Calculated properties

Q: What does RPBE give for the Ag_2 cluster on W(110) with a 1/2 ML (2×1) O overlayer in threefold hollows (lowest-energy structure found, unreacted with the surface) (remark: the same calculation in r2SCAN+rVV10 missed its lab check)?
A: The binding energy per atom against isolated adatoms (positive if bound) is 0.07 eV, the energy to detach one atom as an isolated adatom is 0.13 eV, the energy per atom relative to the bulk metal is 0.33 eV and the binding energy per atom against free atoms (positive if bound) is 1.68 eV.

Q: What does r²SCAN give for Re replacing Ga (Re(Ga)) in Ga3AlP4 (P-43m, #215) (chemically ordered alloy) (remark: the spin is unsure)?
A: The local moment on the Re atom (charge -1, in its PAW sphere) is 0.42 μB.

Task: estimate the harmonic transition-state theory on optB88-vdW//rev-vdW-DF2 result for the CH3CH2OH* → CH2CH2OH* + H* step on an Ru(0001) slab with 1.9 chd per nm² already adsorbed (1.59 nm² cell, chd: 1,3-cyclohexadiene) (remark: the same calculation in rev-vdW-DF2 missed its lab check on clean surfaces' barriers; any barrier to entering the layer is left out).
Answer: log10 of the reaction probability per collision from the gas (300 °C, if the layer doesn't block it) -4.2

Task: estimate the r2SCAN+rVV10 result for a vacuum-separated ZrO2 (001) slab containing 6 cation planes and constructed from the antipolar orthorhombic structure (space group Pbca) (indexed with a = 10.1 Å, b = 5.3 Å, c = 5.1 Å, no adsorbates, Gd-doped in the second cation layer, 2 Gd on Zr sites and 1 O vacancy per 53 Å² cell) (remark: not checked against measurements; the k-mesh can miss a band edge; 4f levels left out).
Answer: ionisation energy (face near the dopants) 7.81 eV, ionisation energy (far face) 6.70 eV, electron affinity (face near the dopants) 4.22 eV, electron affinity (far face) 3.12 eV and calculated band gap (counting any surface states) 3.59 eV

Q: What does HSE06 on r2SCAN geometries give for a Zn atom (bonded to 4 O; 3.41 Å from the defect) at interstitial H (charge -1; as a hydroxyl; nearest metals Zn at 2.2 Å, Zn at 2.5 Å, Zn at 2.6 Å, In at 2.8 Å and In at 2.9 Å) in amorphous indium-zinc oxide (1:2 In:Zn) (remark: such values missed their lab check; a learned potential made the glass; it may ionize in a larger cell; metals trap two of the electrons, and in HSE06 such forms are almost never as stable as charge +1)?
A: The quadrupole coupling C_Q of ⁶⁷Zn is 28.4 MHz.

Q: What does r²SCAN give for an O atom (bonded to 3 Ga; 2.67 Å from the defect) at interstitial H (charge -1; as H on metal; nearest metals Zn at 1.6 Å, Ga at 1.7 Å, Ga at 3.1 Å, Zn at 3.2 Å and Zn at 3.4 Å) in amorphous Ga-Zn oxide (Ga:Zn = 1:5) (remark: not checked against measurements; a learned potential made the glass; usually not the lowest form at this charge; without the cell's charged background, about 0.2 eV higher per unit of positive charge; with the core hole its sign may differ)?
A: The initial-state O 1s binding-energy shift (relative to its element's mean in the defect-free film) is 0.17 eV and the initial-state O 1s binding-energy shift (relative to the same atom without the defect) is -0.08 eV.

Task: estimate the r²SCAN result for an O atom (bonded to 1 In and 2 Ga; 2.92 Å from the defect) at an O vacancy holding one H (charge -1; as H on metal; the missing O was bonded to 1 In and 2 Ga; nearest metals In at 1.9 Å, Ga at 2.0 Å, Ga at 2.8 Å, Ga at 3.5 Å and Ga at 3.6 Å) in amorphous indium-gallium oxide (1:5 In:Ga) (remark: such values missed their lab check; a learned potential made the glass; it may ionize in a larger cell; metals trap two of the electrons, and in HSE06 such forms are almost never as stable as charge +1).
Answer: quadrupole coupling C_Q of ¹⁷O 4.91 MHz and field-gradient asymmetry η 0.68

Task: estimate the HSE result for interstitial O (O(i)) in CdTe (ground-state configuration along the migration path) (remark: a rival form or path lies close; not checked against measurements).
Answer: relaxation volume (charge 0) 15.7 Å³

Q: What does HSE06 on r2SCAN geometries give for an In atom (bonded to 5 O; to 6 O without the defect; 2.40 Å from the defect) at an O vacancy (charge +2; the missing O was bonded to 3 In; nearest metals In at 2.1 Å, In at 2.3 Å, In at 2.4 Å, In at 3.0 Å and In at 3.2 Å) in amorphous 5:1:6 indium-gallium-zinc oxide (remark: such values missed their lab check, which had only other elements; a learned potential made the glass)?
A: The quadrupole coupling C_Q of ¹¹⁵In is 211 MHz.

Q: What does PBEsol on r2SCAN+rVV10 geometries give for perovskite BaTiO3 with 4 Sr for Ba and 4 Zr for Ti in 8 formula units (one quasi-random cell, stress-free, space group P1, pseudocubic axes a ≤ b ≤ c) (remark: this method missed its lab check)?
A: The optical permittivity along a is 5.30, the optical permittivity along b is 5.27 and the optical permittivity along c is 5.23.

Q: What does HSE give for a single gold atom adsorbed on a suspended MoSi2N4 monolayer (remark: not checked against measurements)?
A: The formation energy when neutral (from fcc Au) is 2.86 eV.

Q: What does r2SCAN-D4//rev-vdW-DF2 give for the sublimation 1/2 Dy2(C7H11O4)6(s) → DyC21H33O12(g) (C7H11O4 has SMILES CCOC(=O)C=C([O-])OCC) (crystalline molecular solid, P-1 symmetry, primitive-cell Z = 2) (remark: the same calculation in rev-vdW-DF2 missed its lab check on differences between like compounds; a free molecule wasn't fully relaxed)?
A: The static sublimation energy (no vibrations) is 195.6 kJ/mol and the sublimation enthalpy at 298 K (estimated as the static energy minus 2RT) is 190.6 kJ/mol.

Q: What does r²SCAN give for O-vacancy-assisted migration of O-site Cl in zircon-type ZrSiO4 (path: the lowest for long-range travel, charge +1) (remark: not checked against measurements)?
A: The migration barrier at a hydrostatic volume change of -1.5% is 4.089 eV, the migration barrier at a hydrostatic volume change of +1.5% is 4.087 eV, the migration barrier at -2% biaxial strain in the (001) plane is 4.097 eV, the migration barrier at +2% biaxial strain in the (001) plane is 3.937 eV, the migration barrier at -1% strain under uniaxial stress along [100] in the most favourable orientation is 4.097 eV and the migration barrier at +1% strain under uniaxial stress along [100] in the most favourable orientation is 4.057 eV.

Q: What does PBEsol on HSE06+D3(BJ) geometries give for an O dangling bond (backed by three Hf) (charge +1; 1.5 Å into the amorphous HfO2 from the interface; nearest its centre are O at 0.0 Å, O at 1.5 Å and Hf at 2.2 Å) in a stack of a-HfO2-coated MoS2 monolayer (remark: atoms' shifts narrowly missed their lab check; one small model of the interface; the defect has rebonded away from its first site)?
A: The initial-state O 1s binding-energy shift caused by the defect (one atom 3.6 Å from the defect's centre) is 0.32 eV, the initial-state O 1s binding-energy shift caused by the defect (one atom 3.7 Å from the defect's centre) is 0.21 eV and the initial-state O 1s binding-energy shift caused by the defect (one atom 3.8 Å from the defect's centre) is 0.22 eV.

Q: What does PBEsol on HSE06 geometries give for the B-Si pair (B(Si)–Si(Hf)) in hafnon (HfSiO4) (charge -2, spin 1/2, about Cs symmetry, nucleus: B with 4 O at 1.46 to 1.54 Å, part of the defect, 2.41 Å from the atom with the most spin)?
A: The isotropic ¹¹B hyperfine coupling a is 0.06 MHz, the axial ¹¹B hyperfine coupling b (A∥ = a + 2b) is 0.59 MHz, the quadrupole coupling eQVzz/h of ¹¹B is 0.66 MHz and the net spin on the atom (in its Voronoi cell) is 0.002 electrons.

Task: estimate the TASK result for Sn on Ga's site near the interface of amorphous SiO2 on amorphous InGaZnO4 (model 2) (3.5 Å from interface 1 in a-InGaZnO4, coordinated by 4 O) (remark: one site in one model; shallow levels aren't counted).
Answer: stable charge across the gap of amorphous InGaZnO4 1 e

Q: What does a mean-field microkinetic model on r2SCAN+rVV10//rev-vdW-DF2 (worse than guessing on published processes) give for the thermal ALD recipe for RuAl with RuO4 dosed before Al(CH3CH(CH2)CH3)3 on (110)-oriented, Al/Ru-terminated RuAl (doses: 10 Pa for 2 s then 100 Pa for 10 s, with 5 s purges) (remark: this model missed its lab check; saturation is unsure, as dense layers rebuild the surface; the slab's lower magnetic state isn't used; no growth of RuAl, with solid Al2O3 favoured; that may be false, as this functional puts deposition too far uphill)?
A: The net Al growth per cycle (100 °C) is 0.00 atoms/nm², the net Ru growth per cycle (100 °C) is 0.00 atoms/nm², the net Al growth per cycle (300 °C) is 0.00 atoms/nm², the net Ru growth per cycle (300 °C) is 0.00 atoms/nm², the net Al growth per cycle (400 °C) is 0.00 atoms/nm² and the net Ru growth per cycle (400 °C) is 0.00 atoms/nm².

Q: What does r²SCAN give for rocksalt-structured GaN with 8.33% of its cation sites taken by Be and 8.33% by Ti (no applied stress, one SQS realization with cell contents Ga40Be4Ti4N48) (remark: the same calculation in r2SCAN+rVV10 missed its lab check)?
A: The energy relative to the wurtzite phase is 790.3 meV per formula unit.

Task: estimate the HISS result for an N vacancy near the interface of SiO2 on GaN(1-100) (0.5 Å into the GaN from interface 1, at a site bonded to 3 Ga + 1 Si) (remark: one site in one model; the defect moves or rebonds away from this site; includes a wider rearrangement of the stack; the same calculation in HSE06 missed its lab check).
Answer: transition level above valence band of GaN (+3/+1) 2.12 eV

Q: What does r²SCAN give for Si replacing Sn (Si(Sn)) in ordered inverse spinel Zn2SnO4 (P4122, #91) (remark: this charge state isn't settled)?
A: The distance from the Si atom to its nearest neighbour, O (charge +2) is 1.74 Å, the displacement of the Si atom from the lattice site (charge +2) is 0.30 Å, the distance from the Si atom to its nearest neighbour, O (charge +1) is 1.80 Å and the displacement of the Si atom from the lattice site (charge +1) is 0.12 Å.

Q: What does transition-state theory with Eckart tunneling on PW6B95-D3(BJ)//ωB97X-D3(BJ) give for the gas-phase protolysis MoCp2Cl2 + HCl → MoCpCl3 + CpH (remark: the same calculation in ωB97M-V missed its lab check on rates; part of the path wasn't followed, so the barrier may be higher; needs a change of spin, so may be far slower; another path, which needs no crossing of spins, may set the rate)?
A: The log10 of the rate constant in cm³ molecule⁻¹ s⁻¹ (100 °C, triplet path, high-pressure limit) is -31.7, the log10 of the rate constant in cm³ molecule⁻¹ s⁻¹ (200 °C, triplet path, high-pressure limit) is -27.7, the log10 of the rate constant in cm³ molecule⁻¹ s⁻¹ (300 °C, triplet path, high-pressure limit) is -25.1 and the log10 of the rate constant in cm³ molecule⁻¹ s⁻¹ (400 °C, triplet path, high-pressure limit) is -23.2.

Task: estimate the HSE result for interstitial He in cubic Y2O3 (Ia-3) (in the lowest form on its migration path) (remark: not checked against measurements).
Answer: lowest principal value of the elastic dipole (positive if it expands the crystal) (charge 0) 1.7 eV, middle principal value of the elastic dipole (positive if it expands the crystal) (charge 0) 2.0 eV and highest principal value of the elastic dipole (positive if it expands the crystal) (charge 0) 2.0 eV

Task: estimate the BEEF-vdW on rev-vdW-DF2 geometries result for an ordered monolayer of the phosphonic acid C2H7O3P (R-PO(OH)2 → RPO3H* + ½ H2, R = ethyl) on bare (110)-oriented NiAl surface (packing density 3.46 molecules/nm², 2 per supercell) (remark: this kind of calculation missed its lab check; such changes were mostly too negative).
Answer: change in work function on coating -1.66 eV

Q: What does rev-vdW-DF2 give for the band of the O-H stretch of OH bonded to Si (one mode per cell) at the reacting site before the step O-SiMe3* + HfCl4 → O-HfCl3* + SiMe3Cl (earlier: SiMe3(NMe2) binds at O-H and loses NMe2 as HNMe2) on (101) surface of α-cristobalite SiO2 with 4.9 Q³ silanols/nm² (simulation cell of 1.6 nm²) (remark: such values missed their lab check in r2SCAN+rVV10)?
A: The harmonic wavenumber is 3653 cm-1.

Q: What does HSE give for the W-vacancy pair (W(Hf)–V(O)) in monoclinic HfO2 (O site of CN 3 (mean O–Hf 2.08 Å), net spin 2 μB at charge +2, 1 μB at charge +1, metastable at charges +2 and +1) (remark: the host also self-traps holes; such values missed their lab check)?
A: The emission width at 0 K (hole capture at charge +1) is 0.47 eV.

Task: estimate the RPBE + harmonic transition-state theory on rescaled r2SCAN geometries and vibrations result for C(i) diffusion in VSi2 (P6222, #180) (highest-D direction, (001) in-plane) (remark: not checked against measurements; reaching this path from the most stable site may cost more).
Answer: log10 of the diffusivity in m²/s (100 °C) -18.7, log10 of the diffusivity in m²/s (400 °C) -13.3, log10 of the diffusivity in m²/s (800 °C) -10.7, activation energy of diffusion (Arrhenius slope at 400 °C) 0.92 eV and log10 of the diffusion prefactor D0 in m²/s (400 °C) -6.4

Task: estimate the RPBE on r2SCAN geometries result for interstitial Mg in Ti2CN (I41/amd) (an ordered alloy) (remark: not checked against measurements).
Answer: solution energy (against bulk Mg) 8.54 eV

Q: What does r²SCAN give for Os (P63/mmc, #194) (under (0001)[2-1-10] shear, all other stress components relaxed)?
A: The true shear stress (at 1.4% shear strain) is 3.86 GPa, the true shear stress (at 3.5% shear strain) is 9.51 GPa and the true shear stress (at 7% shear strain) is 18.0 GPa.

Q: What does r²SCAN give for a hydroxyl's O at interstitial H (charge +1) in amorphous In-Ga oxide (In:Ga = 3:1) (remark: such values missed their lab check; a learned potential made the glass; some sites aren't minima in HSE06; some sites include a lasting rearrangement of the glass)?
A: The size of the quadrupole coupling C_Q of ¹⁷O (mean over the 3 sites where it's bonded to 1 In and 1 Ga) is 5.84 MHz.

Q: What does PBEsol ΔSCF on r2SCAN+rVV10 geometries give for a Mo atom (in ClMoO2; bonded to 2 O and Cl, and to Ni of the surface) of reacted MoO2Cl2 (split into ClMoO2 (on Ni) and Cl (on Ni)) on bare Ni(111) (coverage 1.20 per nm²) (remark: its lab check passed, but had no case like this; its calibration, in a metal, may not carry over; other products may be lower; less sure for a transition metal in a compound)?
A: The core-level Mo 3d5/2 binding energy (from the Fermi level, calibrated to one measured line) is 229.27 eV.

Task: estimate the detailed balance with unit sticking on rev-vdW-DF2 result for adsorbed CH3CHCH2 on Sc–Si-terminated ScSi(010) (lattice constants ordered c < a < b) (remark: this method missed its lab check on binding energies).
Answer: log10 of the desorption rate constant in s⁻¹ (200 °C) 8.6, log10 of the desorption rate constant in s⁻¹ (300 °C) 10.0 and log10 of the desorption rate constant in s⁻¹ (400 °C) 11.1

Q: What does RPBE give for Fe_6 on clean TiC(100) (not reacted with the substrate) (remark: the same calculation in r2SCAN+rVV10 missed its lab check; its magnetic state differs between methods)?
A: The energy of the heaped or upright form less the flat-lying form is 0.10 eV.